Simulation summary

We ran r²SCAN on the (211) surface plane of Rh2FeAl [Fm-3m, cubic] and found that its surface energy σ is 2.33 J/m².

When the (110) surface of PdSn2 [Fm-3m] is calculated with r²SCAN, the surface energy σ is 0.65 J/m².

When the (131) surface plane of indium(I) chloride [Cmcm, orthorhombic] is calculated with r²SCAN (remark: perhaps lowered by a distortion), the surface energy σ is 0.11 J/m².

When the (111) surface plane of BaSrIrTaO6 [F-43m, cubic] is calculated with r²SCAN (remark: may be polar), the surface energy σ is 1.54 J/m².

When the (20-1) surface of K9BaO(CN2)4F [P2] is calculated with r²SCAN, the surface energy σ is 0.26 J/m².

When the (001) surface plane of DyCo2B2 [I4/mmm, tetragonal] (alternate slab termination, spin-restricted) is calculated with r²SCAN, the surface energy σ is 2.12 J/m².

We ran r²SCAN on the (001) surface of YRu2Si2 [I4/mmm] and found that its surface energy σ is 1.63 J/m².

When the (301) surface plane of Ba5Ga2 [Ibam, orthorhombic] is calculated with r²SCAN+rVV10, the surface energy σ is 0.49 J/m².

We ran r²SCAN on the (01-14) surface plane of Ti9O2N4 [P-3c1, trigonal] and found that its surface energy σ is 2.31 J/m².

When the (201) surface plane of BaSrH4 [P4/mmm, tetragonal] is calculated with r²SCAN, the surface energy σ is 0.38 J/m².

We ran r²SCAN on the (01-13) surface plane of Au2AlO2 [P-3m1, trigonal] and found that its surface energy σ is 1.17 J/m².

We ran r²SCAN on the (10-12) surface plane of La2NS [P6_3/mmc, hexagonal] and found that its surface energy σ is 0.89 J/m².